## CdK$_{2}$SiS$_{4}$ in C2, no. 5
PET-OMAD-S+D3(BJ) (machine-learned potential) results
formation energy: -1.09 eV per atom

## Cu$_{2}$AgBr$_{4}$ in I$\bar{4}$, no. 82
PET-OMat-S (machine-learned potential) results
formation energy: -0.46 eV per atom

## AlAgGeS$_{4}$ in I$\bar{4}$, no. 82
RPA@r2SCAN results
formation energy: -0.79 eV per atom

## VNIF$_{3}$ in P$\bar{1}$, no. 2
r2SCAN+D3(BJ) results
formation energy: -1.89 eV per atom

## Zn$_{3}$Ba$_{2}$ in Immm, no. 71
r2SCAN+D4 results
remark: doubtful: it includes the strain energy of another functional's geometry
formation energy: -0.19 eV per atom

## NbBiBa$_{2}$O$_{6}$ in C2/m, no. 12
hybrid DFT (HSE06) results
formation energy: -2.50 eV per atom

## ScCsS$_{2}$ in R$\bar{3}$m, no. 166
DFT (PBEsol) results
formation energy: -1.78 eV per atom

## Ti$_{3}$N in P6$_{3}$22, no. 182
DFT (LDA) results
formation energy: -1.19 eV per atom

## Lu$_{3}$MgC in Pm$\bar{3}$m, no. 221
LAK results
formation energy: -0.32 eV per atom

## TaTiS$_{3}$Se in P3m1, no. 156
hybrid DFT (HSE06) results
remark: doubtful: it includes the strain energy of another functional's geometry
formation energy: -1.25 eV per atom

## Sc$_{2}$S$_{2}$Te in P$\bar{3}$m1, no. 164
optB88-vdW results
formation energy: -1.84 eV per atom

## Au$_{2}$Sr$_{3}$BaO$_{4}$I$_{2}$ in Cm, no. 8
MACE-MPA-0 (machine-learned potential) results
formation energy: -2.00 eV per atom

## Ta4CN in C2/m
GAM results
remark: doubtful: it includes the strain energy of another functional's geometry
formation energy: -0.36 eV per atom

## In$_{4}$Ba$_{3}$O$_{9}$ in R32, no. 155
DFT (r2SCAN) results
formation energy: -2.24 eV per atom

## HgCd$_{4}$Se$_{2}$Te$_{3}$ in Imm2, no. 44
DFT (LDA) results
formation energy: -0.37 eV per atom

## SnCdAg$_{2}$S$_{4}$ in I$\bar{4}$2m, no. 121
DFT (r2SCAN) results
formation energy: -0.45 eV per atom
experiment: SnCdAg2S4 (phase not stated): formation enthalpy = -383.3 kJ/mol (298 K)

## PtPd6Ag in Fm-3m
hybrid DFT (HSE06) results
formation energy: -0.04 eV per atom

## AgSn2 in I4/mcm
PET-OMat-S (machine-learned potential) results
formation energy: -0.01 eV per atom

## Al$_{4}$In$_{4}$NAs$_{7}$ in R3m, no. 160
hybrid DFT (HSE06) results
formation energy: -0.39 eV per atom

## Al$_{6}$GaInN$_{8}$ in P3m1, no. 156
vdW-DF3-opt2 results
formation energy: -1.22 eV per atom

## Ru$_{2}$Ti$_{2}$C$_{3}$ in C2/m, no. 12
DFT (r2SCAN) results
formation energy: -0.41 eV per atom

## SnAuPd in I4mm, no. 107
SevenNet-0 (machine-learned potential) results
formation energy: -0.31 eV per atom

## ordered Hg$_{0.25}$Mg$_{0.75}$Se in Amm2, no. 38
DFT (LDA) results
formation energy: -0.97 eV per atom

## AlAs in P4$_{2}$/mnm, no. 136
PET-OMAD-S (machine-learned potential) results
formation energy: -0.36 eV per atom
experiment: AlAs (F-43m): formation enthalpy = -28 kcal/mol